* a single Co adatom on two layers of pseudomorphic Ta on Mo(110): r²SCAN+rVV10 (remark: not checked against measurements; functionals disagree on its spin; the added element's arrangement is assumed) lowest hopping diffusion barrier 0.409 eV
* isolated Na atom on a single MoS2 layer: rev-vdW-DF2 (remark: the same calculation in r2SCAN+rVV10 missed its lab check on barriers) lowest hopping diffusion barrier 0.072 eV
* Mn adatom on bare WC(0001), W-terminated: rev-vdW-DF2 (remark: the same calculation in r2SCAN+rVV10 missed its lab check on barriers; functionals disagree on its spin) lowest hopping diffusion barrier 0.204 eV
* one Mo adatom on strained Pt(111) (εxx = εyy = +3%): RPBE (remark: not checked against measurements) lowest hopping diffusion barrier 0.590 eV
* a single Mg adatom on Ir(111): RPBE (remark: the same calculation in r2SCAN+rVV10 missed its lab check on barriers) lowest hopping diffusion barrier 0.110 eV
* isolated Co atom adsorbed on Ta(110) covered by two pseudomorphic Nb overlayers: r²SCAN+rVV10 (remark: not checked against measurements; functionals disagree on its spin; the added element's arrangement is assumed) lowest hopping diffusion barrier 0.316 eV
* isolated Ta adatom on strained W(110) (in-plane εxx = εyy = −3%): GGA-PBEsol (remark: not checked against measurements) lowest hopping diffusion barrier 0.710 eV
* a single Na adatom on Ag(111): GGA-PBEsol (remark: the same calculation in r2SCAN+rVV10 missed its lab check on barriers) lowest hopping diffusion barrier 0.013 eV
* Zn/1T-HfS2 monolayer (single adatom): rev-vdW-DF2 (remark: the same calculation in r2SCAN+rVV10 missed its lab check on barriers) lowest hopping diffusion barrier 0.029 eV
* a single Mg adatom on bare GaAs(110): GGA-PBEsol (remark: the same calculation in r2SCAN+rVV10 missed its lab check on barriers) lowest hopping diffusion barrier 0.670 eV, Ea for hopping along the second-fastest diffusion direction 1.119 eV
* a single Ge adatom on bare α-Al2O3(0001): HSE06//r²SCAN+rVV10 (remark: the same calculation in r2SCAN+rVV10 missed its lab check on barriers) lowest hopping diffusion barrier 0.383 eV
* one adsorbed In atom on an Zn(0001) substrate: r²SCAN+rVV10 (remark: this method missed its lab check on barriers) lowest hopping diffusion barrier 0.013 eV
* isolated Re adatom on F-covered Si(111) (F bound 1:1 to the top-layer Si atoms): r²SCAN+rVV10 (remark: this method missed its lab check on barriers; the adatom is metastable, as it's lower once it enters or rearranges the surface; it may sink or react before it hops; an idealized termination) lowest hopping diffusion barrier 2.013 eV
* isolated F adatom on clean wurtzite ZnO(10-10): GGA-PBEsol (remark: the same calculation in r2SCAN+rVV10 missed its lab check on barriers) lowest hopping diffusion barrier 0.316 eV, Ea for hopping along the second-fastest diffusion direction 1.724 eV
* single Ir adatom on bare C54-TiSi2(001): rev-vdW-DF2 (remark: the same calculation in r2SCAN+rVV10 missed its lab check on barriers; the adatom is metastable, as it's lower once it enters or rearranges the surface; it may sink or react before it hops; the thin slab distorts; the surface is metastable, as it has a lower form) lowest hopping diffusion barrier 0.506 eV
* isolated W atom on Cu(100) precovered with 1/4 monolayer of N: RPBE (remark: not checked against measurements; the adatom is metastable, as it's lower once it enters or rearranges the surface; the added element's arrangement is assumed) lowest hopping diffusion barrier 1.877 eV